Formula, Symmetry, Functional, Calculated band gap [eV]
PbSbS2Cl, #11, HSE06 hybrid DFT, 1.99
Rb3I2Cl, #164, r2SCAN+rVV10, 4.36